* PtSiS (Pbca, No. 61): r2SCAN with spin–orbit coupling VB spin splitting 0.00 meV, k-linear spin-splitting coefficient of the valence band 0.00 eV Å, CB spin splitting 0.00 meV, CB spin-splitting coefficient α 0.00 eV Å
* Rb2CeTe3 (C2/m): r2SCAN with spin–orbit coupling VB spin splitting 0.00 meV, k-linear spin-splitting coefficient of the valence band 0.00 eV Å, CB spin splitting 0.00 meV, CB spin-splitting coefficient α 0.00 eV Å
* K4AgF5 (I4/m, No. 87): r2SCAN with spin–orbit coupling VB spin splitting 0.00 meV, k-linear spin-splitting coefficient of the valence band 0.00 eV Å, CB spin splitting 0.00 meV, CB spin-splitting coefficient α 0.00 eV Å
* CsBiSeS (R3m, No. 160): r2SCAN with spin–orbit coupling VB spin splitting 73 meV, CB spin splitting 0.00 meV, CB spin-splitting coefficient α 0.12 eV Å
* Nb3Sb(PO4)6 (Pc): r2SCAN with spin–orbit coupling VB spin splitting 0.00 meV, CB spin splitting 19 meV, CB spin-splitting coefficient α 0.18 eV Å
* NaIn2SbO6 (R3): r2SCAN with spin–orbit coupling VB spin splitting 4 meV, CB spin splitting 0.00 meV
* Na2HF (R-3m, No. 166): r2SCAN with spin–orbit coupling VB spin splitting 0.00 meV, k-linear spin-splitting coefficient of the valence band 0.00 eV Å, CB spin splitting 0.00 meV, CB spin-splitting coefficient α 0.00 eV Å
* GaTeS3 (P2_1/c, No. 14): r2SCAN with spin–orbit coupling VB spin splitting 0.00 meV, k-linear spin-splitting coefficient of the valence band 0.00 eV Å, CB spin splitting 0.00 meV, CB spin-splitting coefficient α 0.00 eV Å
* MgCd2O3 (P-3m1, No. 164): r2SCAN with spin–orbit coupling VB spin splitting 0.00 meV, k-linear spin-splitting coefficient of the valence band 0.00 eV Å, CB spin splitting 0.00 meV, CB spin-splitting coefficient α 0.00 eV Å
* Sr4N2S (Cmcm): r2SCAN with spin–orbit coupling VB spin splitting 0.00 meV, k-linear spin-splitting coefficient of the valence band 0.00 eV Å, CB spin splitting 0.00 meV, CB spin-splitting coefficient α 0.00 eV Å
* C11H19ClNNbOSi (P-1, No. 2): r2SCAN with spin–orbit coupling VB spin splitting 0.00 meV, k-linear spin-splitting coefficient of the valence band 0.00 eV Å, CB spin splitting 0.00 meV, CB spin-splitting coefficient α 0.00 eV Å
* TlLa2SbO7 (Imma): r2SCAN with spin–orbit coupling VB spin splitting 0.00 meV, k-linear spin-splitting coefficient of the valence band 0.00 eV Å, CB spin splitting 0.00 meV, CB spin-splitting coefficient α 0.00 eV Å
* ordered KTe0.5S1.5 (P2_1/c, No. 14): r2SCAN with spin–orbit coupling VB spin splitting 0.00 meV, k-linear spin-splitting coefficient of the valence band 0.00 eV Å, CB spin splitting 0.00 meV, CB spin-splitting coefficient α 0.00 eV Å
* Sr5PbS6 (C2/m, No. 12): r2SCAN with spin–orbit coupling VB spin splitting 0.00 meV, k-linear spin-splitting coefficient of the valence band 0.00 eV Å, CB spin splitting 0.00 meV, CB spin-splitting coefficient α 0.00 eV Å
* RaWO4 (I4_1/a, No. 88): r2SCAN with spin–orbit coupling VB spin splitting 0.00 meV, k-linear spin-splitting coefficient of the valence band 0.00 eV Å, CB spin splitting 0.00 meV, CB spin-splitting coefficient α 0.00 eV Å
* Ca2NI (P6_3/mmc, No. 194): r2SCAN with spin–orbit coupling VB spin splitting 0.00 meV, k-linear spin-splitting coefficient of the valence band 0.00 eV Å, CB spin splitting 0.00 meV, CB spin-splitting coefficient α 0.00 eV Å
* C17H15NO5 (P-1, No. 2): r2SCAN with spin–orbit coupling VB spin splitting 0.00 meV, k-linear spin-splitting coefficient of the valence band 0.00 eV Å, CB spin splitting 0.00 meV, CB spin-splitting coefficient α 0.00 eV Å
* Ba2GeO2Te2 (P2_1/m, No. 11): r2SCAN with spin–orbit coupling VB spin splitting 0.00 meV, k-linear spin-splitting coefficient of the valence band 0.00 eV Å, CB spin splitting 0.00 meV, CB spin-splitting coefficient α 0.00 eV Å
* NaSb(PO4)2 (C2/m, No. 12): r2SCAN with spin–orbit coupling VB spin splitting 0.00 meV, k-linear spin-splitting coefficient of the valence band 0.00 eV Å, CB spin splitting 0.00 meV, CB spin-splitting coefficient α 0.00 eV Å
* LaI2F (R3m, No. 160): r2SCAN with spin–orbit coupling VB spin splitting 0.00 meV, CB spin splitting 0.00 meV
* Fr2RbAsCl6 (Fm-3m, No. 225): r2SCAN with spin–orbit coupling VB spin splitting 0.00 meV, k-linear spin-splitting coefficient of the valence band 0.00 eV Å, CB spin splitting 0.00 meV, CB spin-splitting coefficient α 0.00 eV Å
* Na5PaO5 (C2/m, No. 12): r2SCAN with spin–orbit coupling VB spin splitting 0.00 meV, k-linear spin-splitting coefficient of the valence band 0.00 eV Å, CB spin splitting 0.00 meV, CB spin-splitting coefficient α 0.00 eV Å
* BaAg2ZrBr8 (P-1, No. 2): r2SCAN with spin–orbit coupling VB spin splitting 0.00 meV, k-linear spin-splitting coefficient of the valence band 0.00 eV Å, CB spin splitting 0.00 meV, CB spin-splitting coefficient α 0.00 eV Å
* KCd4P3 (R-3m, No. 166): r2SCAN with spin–orbit coupling VB spin splitting 0.00 meV, k-linear spin-splitting coefficient of the valence band 0.00 eV Å, CB spin splitting 0.00 meV, CB spin-splitting coefficient α 0.00 eV Å
* C19H18ClNO (P-1, No. 2): r2SCAN with spin–orbit coupling VB spin splitting 0.00 meV, k-linear spin-splitting coefficient of the valence band 0.00 eV Å, CB spin splitting 0.00 meV, CB spin-splitting coefficient α 0.00 eV Å
* Li4NiPdO6 (C2, No. 5): r2SCAN with spin–orbit coupling VB spin splitting 9 meV, k-linear spin-splitting coefficient of the valence band 0.10 eV Å, CB spin splitting 13 meV
* NaCa2TcN4 (Pmn2_1, No. 31): r2SCAN with spin–orbit coupling VB spin splitting 0.00 meV, CB spin splitting 0.00 meV
* Ba2Cu2Te2S (C2/m): r2SCAN with spin–orbit coupling VB spin splitting 0.00 meV, k-linear spin-splitting coefficient of the valence band 0.00 eV Å, CB spin splitting 0.00 meV, CB spin-splitting coefficient α 0.00 eV Å
* Rb2Ga2O(BO3)2 (P2_1/c, No. 14): r2SCAN with spin–orbit coupling VB spin splitting 0.00 meV, k-linear spin-splitting coefficient of the valence band 0.00 eV Å, CB spin splitting 0.00 meV, CB spin-splitting coefficient α 0.00 eV Å
* Rb4CuAgP2 (C2/m): r2SCAN with spin–orbit coupling VB spin splitting 0.00 meV, k-linear spin-splitting coefficient of the valence band 0.00 eV Å, CB spin splitting 0.00 meV, CB spin-splitting coefficient α 0.00 eV Å
* Rb2K3TlBr6 (C2/m, No. 12): r2SCAN with spin–orbit coupling VB spin splitting 0.00 meV, k-linear spin-splitting coefficient of the valence band 0.00 eV Å, CB spin splitting 0.00 meV, CB spin-splitting coefficient α 0.00 eV Å
* C15H14N2O4 (C2/c, No. 15): r2SCAN with spin–orbit coupling VB spin splitting 0.00 meV, k-linear spin-splitting coefficient of the valence band 0.00 eV Å, CB spin splitting 0.00 meV, CB spin-splitting coefficient α 0.00 eV Å